monoclinic zirconium dioxide [P21/c], Sc_Zr–Cl_O pair, charge -1, spin 1/2, on the O site with 3 Zr at a mean 2.09 Å, about C1 symmetry, nucleus: Zr with 7 O at 2.05 to 2.30 Å, 5.6 Å from the atom with the most spin; r2SCAN on HSE06 geometries (remark: hardly checked against measurements for such a metal; the orbital term is left out, and may be large; the isotropic part lacks core polarization; in a test radical the isotropic part was over 25% off the all-electron value); b(⁹¹Zr) (axial hf coupling, A∥ = a + 2b): 0.38 MHz
bare rutile SnO2(110), ordered monolayer of the phosphonic acid C11H25O4P (R-PO(OH)2 → RPO3H* + H*, R = 11-hydroxyundecyl, H* on a surface anion), 4.66 molecules per nm², 2 per cell; optB88-vdW on rev-vdW-DF2 geometries (remark: not checked against measurements; sensitive to the slab's thickness; not every molecule is bonded to the surface; a proton has passed between the heads, so the equation gives their average form); reaction energy per molecule relative to the uncoated surface and gas-phase molecules (negative = favorable): -4.06 eV
amorphous ZrO2 film on amorphous Al2O3, O vacancy (charge +2; 1.8 Å into the amorphous ZrO2 from the interface; nearest its centre are O at 2.0 Å, O at 2.2 Å and O at 2.3 Å) in a stack; PBEsol on HSE06 geometries (remark: atoms' shifts narrowly missed their lab check; one small model of the interface; includes a wider rearrangement of the stack); defect-induced initial-state O 1s CLS of a single atom at 2.0 Å from the centre of the defect: 0.57 eV; defect-induced initial-state O 1s CLS of a single atom at 2.2 Å from the centre of the defect: 0.61 eV; initial-state O 1s core-level shift (CLS) in binding energy due to the defect for a single atom at 2.3 Å from its centre (lower in value of 2 inequivalent sites there): 0.64 eV; defect-induced O 1s BE shift without final-state effects (one atom 2.3 Å from the defect center, higher signed value of the 2 site types there): 0.80 eV; defect-induced initial-state Zr 3d CLS of a single atom at 2.3 Å from the centre of the defect: 0.44 eV; defect-induced initial-state Zr 3d CLS of a single atom at 2.4 Å from the centre of the defect: 0.44 eV
ScAl [Pm-3m], Ga_Al center, rich limits set by the pure elements or spontaneous vacancies, ignoring other compounds; r²SCAN (remark: not checked against measurements); heat of solution of bulk gallium at the Sc-rich limit: -1.25 eV; heat of solution of bulk gallium at the Al-rich limit: -0.26 eV
α-Ga2O3 (R-3c) with Zr on 6.25% of the Ga sites (2.6×10²¹ cm⁻³), periodic array of neutral dopants, at the undoped r2SCAN lattice, no spin-orbit coupling; LAK on r2SCAN geometries (remark: the same calculation in HSE06 missed its lab check; the band is ill-defined, so it's taken as rigid; the Fermi level is uncertain; dopant states pin the Fermi level, so the carrier count is an estimate); E_F − E_V: 5.757 eV
Ru [P63/mmc], ordered alloy with Rh on 1 of 16 Ru sites, neutral Ru15Rh cell of symmetry P-6m2, in tension along [0001], other stresses relaxed; r²SCAN; elastic strain energy per atom under a tensile strain of 1%: 2.3 meV/atom; elastic strain energy per atom under a tensile strain of 2.5%: 14.4 meV/atom; elastic strain energy per atom under a tensile strain of 5%: 55.3 meV/atom; elastic strain energy per atom under a tensile strain of 7.5%: 118.6 meV/atom; elastic strain energy per atom under a tensile strain of 8.8%: 157.0 meV/atom; elastic strain energy per atom under a tensile strain of 10%: 198.0 meV/atom
Al3Sc (scandium trialuminide) [Pm-3m], L12 structure, in shear on (111) along [-1-12], other stresses relaxed; GGA-PBEsol; shear component of the Cauchy stress at an imposed shear strain of 1.4%: 1.12 GPa; shear component of the Cauchy stress at an imposed shear strain of 3.5%: 2.78 GPa; shear component of the Cauchy stress at an imposed shear strain of 7%: 5.34 GPa; shear component of the Cauchy stress at an imposed shear strain of 10.5%: 7.50 GPa; shear component of the Cauchy stress at an imposed shear strain of 14%: 8.54 GPa; shear component of the Cauchy stress at an imposed shear strain of 17.5%: 9.46 GPa
atomic H adsorbed on Ir(211) precovered with 12.8 F per nm², 1.09 nm² cell; optB88-vdW//rev-vdW-DF2 (remark: the same calculation in rev-vdW-DF2 missed its lab check on clean surfaces); formation energy w.r.t. H2 gas: -0.22 eV; change in adsorbate binding energy from the clean surface (positive = weakened, negative = strengthened): 0.50 eV